According to r2SCAN+rVV10//rev-vdW-DF2, the reaction Si3H8* → SiH3SiH2* + SiH3* on Ru/Si-terminated CsCl-type RuSi(110) precovered with 2.1 tmm per nm² (0.97 nm² cell, tmm: trimethylenemethane) (remark: the same calculation in rev-vdW-DF2 missed its lab check on clean surfaces' barriers; the barrier may be far too high, as the path may not begin at the reactant's lowest pose; the layer rearranges into a higher form than its reference, and a lower one may exist; the clean surface was searched harder than the layer) has a difference in gas-referenced transition-state energy between the covered and clean surfaces (covered − clean) of 1.22 eV.
At the r2SCAN+rVV10 level, a Mn_Al center in tetragonal ordered AlSb0.5As0.5 (P-4m2) (ordered phase of the alloy) shows a Bader charge on Mn for defect charge state q = 0 of 0.84 e and a Bader charge on Mn for defect charge state q = -1 of 0.86 e.
According to BEEF-vdW on rev-vdW-DF2 geometries, an ordered monolayer of the phosphonic acid C10H6F17O3P (R-PO(OH)2 → RPO3* + H2, R = 1H,1H,2H,2H-perfluorodecyl) on clean Pt(111) single-crystal surface (3 × 10¹⁴ molecules/cm², 1 per cell) (remark: this kind of calculation missed its lab check; such changes were mostly too negative) has a ΔΦ of 0.79 eV.
According to r2SCAN+rVV10//rev-vdW-DF2, fluorine-assisted abstraction CH3CH2OH* + F* → CH3CH2O* + HF* on Rh(111) precovered with 9.9 F per nm² (cell cross-section 1.01 nm^2) (remark: the same calculation in rev-vdW-DF2 missed its lab check on clean surfaces' barriers; the slab's lower magnetic state isn't used; it binds differently on the clean surface) has a difference in gas-referenced transition-state energy between the covered and clean surfaces (covered − clean) of 0.47 eV.